Calculated properties

With r2SCAN ΔSCF on r2SCAN+rVV10 geometries, we obtain for a surface W atom (bonded to O and 10 W, and to O of the adsorbate; 1.2 Å below the adsorbate-free surface's top heavy atom) beside the adsorbed product of the step MeOH → OMe* + H* (MeOH dissociates at a bond to H) on W(110), with half a layer of O in threefold hollows (2×1) (coverage 0.88 per nm²) (remark: its lab check passed, but had no case like this; the product may have lower forms) a W 4f7/2 binding energy (referenced to the Fermi level, calibrated to one measured line) of 31.73 eV, a W 4f7/2 chemical shift referenced to the substrate's own W 4f7/2 line of 0.34 eV, a W 4f7/2 XPS shift due to initial-state effects, measured from the substrate's own peak of 0.47 eV and a core-hole screening contribution to the W 4f7/2 BE shift relative to the substrate signal of -0.13 eV.

With r2SCAN ΔSCF on HSE06 geometries, we obtain for an added W atom (bonded to 6 O at 1.77 to 2.12 Å; 2.7 Å into the amorphous InGaZn4O7 from the interface) at W on Zn's site with added H (charge +5; 1.9 Å into the amorphous InGaZn4O7 from the interface) in a stack of amorphous Al2O3 on amorphous InGaZn4O7 (remark: atoms' shifts narrowly missed their lab check; one small model of the interface; includes a wider rearrangement of the stack; an unsure alignment) a W 4f7/2 core-level binding energy referenced to the a-InGaZn4O7 VBM (calibrated against one experimental line) of 33.94 eV.

With PBEsol ΔSCF on r2SCAN+rVV10 geometries, we obtain for a W atom (bonded to 4 N, and to Ni of the surface) of intact adsorbed W(NtBu)2(NMe2)2 on bare NiSi (010) substrate (Pnma axes, b < a, c) (surface coverage 0.44 nm⁻²) (remark: its lab check passed, but had no case like this; the thin slab distorts; the surface is metastable, as it has a lower form; partly dissociated, with a bond stretched by over 18%; its calibration, in a metal, may not carry over; less sure for a transition metal in a compound) a W 4f7/2 binding energy (referenced to the Fermi level, calibrated to one measured line) of 32.39 eV.

Calculations on a W atom (in C5O5W; bonded to 5 C, and to 2 Cu of the surface) of the adsorbed product of the step W(CO)6 → W(CO)5* + CO* on adsorbate-free Cu(111) (surface coverage 1.14 nm⁻²) with PBEsol ΔSCF on r2SCAN+rVV10 geometries (remark: its lab check passed, but had no case like this; its calibration, in a metal, may not carry over; the product may have lower forms; less sure for a transition metal in a compound) yield a W 4f7/2 binding energy (referenced to the Fermi level, calibrated to one measured line) of 31.23 eV.

Calculations on a W atom (bonded to 1 O at 2.31 Å and 10 W at 2.58 to 3.25 Å; bonded to the added O; 2.2 Å into the electrode from the electrode's outer plane) at interstitial O (2.5 Å into the electrode from the electrode's outer plane) in a stack of monoclinic HfO2(010) between W(110) electrodes with PBEsol ΔSCF on r2SCAN geometries (remark: atoms' shifts narrowly missed their lab check; one small model of the interface) yield a W 4f7/2 BE (vs. EF, calibrated to one measured line) of 31.37 eV, a W 4f BE shift vs. the mean BE inside the defect-free electrode of 0.28 eV, a W 4f ΔBE (initial-state part, ref. mean BE inside the electrode without the defect) of 0.32 eV and a core-hole relaxation part of the W 4f chemical shift with respect to the average line inside the electrode in the pristine structure of -0.04 eV.

Calculations on a W atom (in Cl2W; bonded to 2 Cl, and to 4 Mo of the surface) of reacted WCl6 (split into Cl2W (on Mo) and 4 × Cl (on Mo)) on adsorbate-free Mo(110) (surface coverage 0.89 nm⁻²) with r2SCAN ΔSCF on r2SCAN+rVV10 geometries (remark: its lab check passed, but had no case like this; its calibration, in a metal, may not carry over; other products may be lower; less sure for a transition metal in a compound) yield a W 4f7/2 binding energy (referenced to the Fermi level, calibrated to one measured line) of 31.15 eV.

Calculations on a W atom (in F5W; bonded to 5 F, and to Rh of the surface) of the adsorbed product of the step WF6 → WF5* + F* on adsorbate-free Rh(111) (surface coverage 1.01 nm⁻²) with PBEsol ΔSCF on r2SCAN+rVV10 geometries (remark: its lab check passed, but had no case like this; its calibration, in a metal, may not carry over; the product may have lower forms; less sure for a transition metal in a compound) yield a W 4f7/2 binding energy (referenced to the Fermi level, calibrated to one measured line) of 33.98 eV.